Calculated properties

polar orthorhombic (Pca21) HfO<sub>2</sub> with Sr on 3.12% of the cation sites and compensating vacancies on 1.56% of the O sites, (001) film, -3% biaxial strain, Hf<sub>31</sub>SrO<sub>63</sub> SQS cell, homogeneous polarization switching via the tetragonal phase | LDA (remark: the same calculation in r2SCAN+rVV10 missed its lab check; real films switch at far lower fields) | intrinsic E<sub>c</sub> from the steepest slope of the path (forward): 14.3 MV/cm | E<sub>c</sub> (intrinsic, max. path slope, backward): 8.5 MV/cm
bare Cu(111), reaction Hf(NEtMe)4 → Hf(NEtMe)3* + NEtMe* (Hf(NEtMe)4 = tetrakis(ethylmethylamido)hafnium) at a full inhibitor layer of butanethiol (bound by BuSH → C4H9S* + ½ H2; 6.1 per nm²), 1.48 nm² cell, gas at 10 Pa | transition-state theory on rev-vdW-DF2//r2SCAN+rVV10 (remark: not checked against measurements; a higher saddle may lie on the way; a surface atom is drawn up, over an unknown barrier; from a constrained structure, not a true saddle; includes a rearrangement of the surface; the top may be a constrained point on the way into the layer; with estimated vibrations) | log10 of the rate constant from the adsorbed state in s⁻¹ at 250 °C: -12.2
a-Al<sub>2</sub>O<sub>3</sub> with an OH site density of 7.2 sites/nm², H2 adsorbed on a full inhibitor layer of (diethylamino)trimethylsilane (bound by SiMe3(NEt2) + H* → SiC3H9* + C4H11N; 2.7 per nm²), supercell area 1.11 nm², p<sub>gas</sub> = 10 Pa | transition-state theory on r2SCAN+rVV10 (remark: this method missed its lab check on layers' densities and losses; one patch of a glass that a learned potential made; the slab has a lower form) | common logarithm of the fraction of sites occupied by the intact molecule at equilibrium at 250 °C, disregarding reactions: -8.0
a-InGaZnO<sub>4</sub> cooled at a rate of 3 × 10¹² K/s, Zn atom (bonded to 5 O; 3.44 Å from the defect) at an O vacancy holding one H (charge +1; as H on metal; the missing O was bonded to 2 In and 1 Ga; nearest metals Ga at 1.9 Å, In at 2.0 Å, In at 2.4 Å, Ga at 3.3 Å and Zn at 3.4 Å) | r²SCAN (remark: such values missed their lab check; a learned potential made the glass) | ⁶⁷Zn NMR quadrupolar coupling parameter C_Q: -21.0 MHz | asymmetry parameter η of the electric field gradient tensor: 0.51
amorphous HfO2 with 6.7 OH per nm², reaction Hf(NEtMe)4 → HfC12H32N4(H)* (in which the surface's O-H bond parts, with what it took from the surface in brackets; Hf(NEtMe)4 = tetrakis(ethylmethylamido)hafnium) at a full inhibitor layer of (dimethylamino)trimethylsilane (bound by SiMe3(NMe2) + H* → SiC3H9* + C2H7N; 2.5 per nm²), 1.19 nm² cell | HSE06-D3(BJ)//r2SCAN+rVV10 (remark: not checked against measurements; a product has no bond to the surface, and might desorb; one patch of a glass that a learned potential made) | ΔE, separated reactants → adsorbed products: -0.65 eV
B2 ScCu in Pm-3m, No. 221 | TASK (remark: not checked against measurements) | areal ballistic conductance for transport normal to the (001) plane: 0.750 ×10¹⁵ S/m² | areal ballistic conductance for transport normal to the (110) plane: 0.844 ×10¹⁵ S/m² | areal ballistic conductance for transport normal to the (111) plane: 0.880 ×10¹⁵ S/m² | ballistic conductance per area, mean over all planes: 0.837 ×10¹⁵ S/m²
the aqueous cleavage of the Si-O bond of Si(OH)F2-OSiH3 (a cluster model of SiO2) by water (helped by H2SO4), 3 further explicit waters, etchant at 1 mol/L, its parts already together, associative path | LC-ωPBE-D3(BJ)/SMD//B3LYP-D4 (remark: this method missed its lab check) | Gibbs free energy of activation ΔG‡ at 25 °C for the greatest climb from the reactants or any previously reached minimum: 56.5 kJ/mol | decadic logarithm of the Eyring–Polanyi rate per bond in s⁻¹ at 25 °C with the pre-formed etchant complex at 1 mol dm⁻³: 2.9
Al_Hf–V_O complex at the 180° (100) domain wall in orthorhombic Pca2_1 Hf<sub>0.5</sub>Zr<sub>0.5</sub>O<sub>2</sub>, flipped tetragonal pattern, in-register polar layers, cation layers alternate along c, pair at (0, 0, 0) and (-0.25, -0.25, 0.25) of nonpolar parent cell, total charge +1, O site CN 3, DW area 51 Å²/pair | r2SCAN on r2SCAN+rVV10 geometries (remark: not checked against measurements; uncorrected for its images' field, which can attract the wall) | magnitude of the energy change of the defect from one domain to the other: 0.020 eV
N on O's site in amorphous In-Zn oxide (In:Zn = 1:3), at an O site originally bonded to Zn at 1.95 Å, Zn at 2.00 Å, Zn at 2.03 Å, In at 2.05 Å | HSE06 (remark: a learned potential made the glass; not checked against measurements, and a related check on crystals missed; a single hole may be bound too weakly; one site in one model) | correlation energy U including structural relaxation: -0.48 eV
cubic rocksalt (B1) Ga<sub>0.75</sub>Sc<sub>0.25</sub>N with 16.7% indium substitution on the cation sublattice, 0 GPa, Ga<sub>28</sub>Sc<sub>12</sub>In<sub>8</sub>N<sub>48</sub> quasirandom supercell, single configuration | r2SCAN+rVV10 | effective coordination number of Ga: 5.8 | average bond length of Ga: 2.139 Å | effective coordination number of Sc: 5.9 | average bond length of Sc: 2.213 Å | effective coordination number of In: 5.9 | average bond length of In: 2.250 Å
RuAl in Pm-3m, No. 221, freestanding 1.05 nm (110) film, 5-atomic-layer slab, ordered Cl adsorption on the top side at a coverage of 7.9 × 10¹⁴ atoms/cm² | RPBE on rescaled r2SCAN geometries (remark: functionals differ widely on its moments) | density of states at the Fermi energy per conductor atom: 1.07 states/(eV atom)
TiN(001)/m-HfO<sub>2</sub>(010)/TiN(001) stack, O atom (bonded to 4 Hf at 2.18 to 2.65 Å; 2.1 Å from the defect's centre; 3.8 Å into the monoclinic HfO2(010) from the electrode's outer plane) at interstitial H (1.7 Å into the monoclinic HfO2(010) from the electrode's outer plane) in a stack | LAK ΔSCF on r2SCAN geometries (remark: atoms' shifts narrowly missed their lab check; one small model of the interface; the stack has a lower, rebuilt form; includes a wider rearrangement of the stack; atoms move off their sites) | O 1s binding energy shift with respect to the same atom without the defect: -0.96 eV
half-Heusler MgNiBi, crystal structure from r2SCAN | r2SCAN + spin-orbit coupling | average carrier speed at the Fermi level: 6.66 ×10⁵ m/s
the reaction Al(CH3)2* + MoO2F2* → Al(CH3)2F* + MoO2F* on Mo(110) | optB88-vdW//rev-vdW-DF2 (remark: the same calculation in rev-vdW-DF2 missed its lab check; only an estimate, as no saddle converged) | E<sub>act</sub> vs. separately adsorbed reactants: 0.39 eV
ceria (CeO2) in Fm-3m, Ti on Ce's site | HSE06 | minimum Ti–O interatomic distance in charge state 0: 1.89 Å | off-centre displacement of the Ti atom at charge 0: 0.00 Å
the aqueous reaction SiF2(NHSiH3)2 + H3PO4 → SiH3(NH2) + SiF2(NHSiH3)(OP(O)(OH)2), undissociated molecules at 1 mol/L in pure water, no explicit solvent | ωB97M-V/SMD//B3LYP-D4 (remark: checked against only a few measurements) | Gibbs free energy of reaction at 25 °C: -17.7 kJ/mol | ΔE<sub>elec</sub> of reaction: -20.7 kJ/mol
the reaction SiI* → I* + Si* on Si-terminated PtSi(011) (axes b < a < c) | harmonic transition-state theory on r2SCAN+rVV10//rev-vdW-DF2 (remark: the same calculation in rev-vdW-DF2 missed its lab check on barriers) | log₁₀ of the forward rate constant k<sub>f</sub> (s⁻¹) at 200 °C: 11.4 | log₁₀ of the forward rate constant k<sub>f</sub> (s⁻¹) at 300 °C: 11.6 | log₁₀ of the forward rate constant k<sub>f</sub> (s⁻¹) at 400 °C: 11.7 | lg(k<sub>rev</sub>/s⁻¹) at 300 °C, site-normalised, unit coverages: 7.3
amorphous GaZnO_x (Ga/Zn = 1/2), Zn atom (neighbours O at 1.91, 1.97, 1.97 and 2.02 Å; nearest metal Zn at 2.74 Å; 4.38 Å from the defect) at an O vacancy (charge +1; the missing O was bonded to 2 Ga and 1 Zn; nearest metals Ga at 1.7 Å, Ga at 1.7 Å, Zn at 2.2 Å, Zn at 2.7 Å and Zn at 3.6 Å) | r²SCAN (remark: not checked against measurements; a learned potential made the glass; the isotropic part lacks core polarization; this form is never the stable one in HSE06) | A<sub>iso</sub>(⁶⁷Zn): 4.6 MHz | principal ⁶⁷Zn HFCC (smallest in magnitude): 3.6 MHz | intermediate-magnitude principal component of the zinc-67 hyperfine interaction: 3.8 MHz | ⁶⁷Zn hyperfine principal value (largest in magnitude): 6.4 MHz
w-AlN with 4.17% As on the anion sublattice, Al<sub>48</sub>N<sub>46</sub>As<sub>2</sub> supercell, zero stress | HSE06 (remark: this method missed its lab check) | calculated band gap (counting any defect levels): 4.37 eV
neutral N atom interacting with a neutral V atom in vacuum, most stable electronic state found | scalar-relativistic r2SCAN | E(next) − E(lowest) for the electron configurations found at R = 0.9 Å: 0.46 eV | E(next) − E(lowest) for the electron configurations found at R = 1 Å: 0.85 eV | E(next) − E(lowest) for the electron configurations found at R = 1.1 Å: 0.28 eV | E(next) − E(lowest) for the electron configurations found at R = 1.2 Å: 0.33 eV | E(next) − E(lowest) for the electron configurations found at R = 1.3 Å: 0.60 eV | E(next) − E(lowest) for the electron configurations found at R = 1.4 Å: 0.40 eV
amorphous indium gallium zinc oxide (In:Ga:Zn = 1:1:2 in atomic ratio) with interstitial hydrogen, averaged over sites | HSE06 (relaxed in HSE06) (remark: a learned potential made the glass; not checked against measurements; some of its traps are shallow in r2SCAN, and may ionise in a larger cell) | energy change from the hydride to a hydroxyl with two neighboring trapped electrons at charge -1: -0.44 eV
(010) surface of fluorinated β-Ga<sub>2</sub>O<sub>3</sub>, 11.6 F atoms/nm², reaction Ga(OH)3* → Ga vacancy + Ga(OH)3(g) at a top Ga atom (originally bonded to 3 F and 2 O), 1.37 nm^2 surface supercell | r2SCAN+rVV10 (remark: not checked against measurements; a state may be metastable; the surface is metastable, as it has a lower form) | E<sub>des</sub> of the etch product: 5.62 eV
bare W(110), reaction Hf(OtBu)4 → Hf(OtBu)3* + OtBu* (Hf(OtBu)4 = tetrakis(tert-butoxo)hafnium) at a full inhibitor layer of butanethiol (bound by BuSH → C4H9* + S* + ½ H2; 2.7 per nm²), less one molecule per cell,, 1.48 nm² cell | optB88-vdW//r2SCAN+rVV10 (remark: not checked against measurements; from a constrained structure, not a true saddle; the inhibitors move aside, over an unknown barrier) | transition-state level, with the zero of energy at the separated reactants: -0.12 eV | energy barrier with respect to the adsorbed state: 1.42 eV | ΔE<sub>TS</sub>, inhibited minus uninhibited surface, each at its best site: 2.30 eV
the gas-phase dissociation ZnCl2(AsH3) → ZnCl2 + AsH3 | ωB97M-V//ωB97X-D3(BJ) (remark: not checked against measurements) | BDE(0 K): 0.28 eV
the sublimation 1/2 In2(OtBu)6(s) → InC12H27O3(g), molecular crystal, space group P-1, 1 formula unit per primitive cell, an ordered model of a disordered crystal | rev-vdW-DF2 (remark: this method missed its lab check on differences between like compounds) | zero-point energy change on sublimation: -4.0 kJ/mol
B<sub>2</sub>H<sub>6</sub> on 4H-polytype SiC(0001) whose top Si atoms each carry one OH, adsorbed without dissociation, 1.02/nm² | r2SCAN+rVV10 (remark: not checked against measurements; an idealized termination) | adsorption energy (negative if bound): -0.26 eV
gaseous RhHCl2 | ωB97M-V//ωB97X-D3(BJ) | ΔE<sub>ST</sub> (singlet minus triplet): 7.8 kJ/mol
MoO<sub>2</sub>I<sub>2</sub>* → MoO<sub>2</sub>I* + I* on the Si-terminated Mo<sub>3</sub>Si(110) surface | harmonic transition-state theory on optB88-vdW//rev-vdW-DF2 (remark: the same calculation in rev-vdW-DF2 missed its lab check on barriers; it probably has a faster way to split) | log₁₀ of the forward rate constant k<sub>f</sub> (s⁻¹) at 200 °C: 7.5 | log₁₀ of the forward rate constant k<sub>f</sub> (s⁻¹) at 300 °C: 8.5 | log₁₀ of the forward rate constant k<sub>f</sub> (s⁻¹) at 400 °C: 9.1 | lg(k<sub>rev</sub>/s⁻¹) at 300 °C, site-normalised, unit coverages: 8.6 | log10 γ at 300 °C, γ = reaction probability per gas-surface collision: 0.0
reaction cyclo[C(CH(CH3)2)CHCH2C(CH3)CHCH]* → cymene* + H* on Ru(10-15), cymene: p-cymene | optB88-vdW//rev-vdW-DF2 (remark: not checked against measurements) | reaction energy at infinite separation of the adsorbed species: -0.44 eV
gaseous CH2NMe2, name: dimethylaminomethyl radical | B2GP-PLYP-D3(BJ)//ωB97X-D3(BJ) | adiabatic ionisation potential (AIP): 5.47 eV
inverse spinel Zn<sub>2</sub>SnO<sub>4</sub> in P4<sub>1</sub>22, No. 91, antimony-on-tin substitution (Sb<sub>Sn</sub>), chemical potentials referenced to the elemental phases | rev-vdW-DF2 with HSE06 band edges (remark: not checked against measurements) | formation energy with the Fermi level at midgap: -0.02 eV | defect charge state q (E<sub>F</sub> at midgap): 1 e
wurtzite-structure Al<sub>0.75</sub>Sc<sub>0.25</sub>N with 16.7% of its cation sites occupied by Y, 0 GPa, Al<sub>28</sub>Sc<sub>12</sub>Y<sub>8</sub>N<sub>48</sub> quasirandom supercell, single configuration | HSE06 | ε<sub>⊥</sub>^S (static, E ⊥ c): 10.06 | low-frequency dielectric constant for E ∥ c, clamped cell: 14.25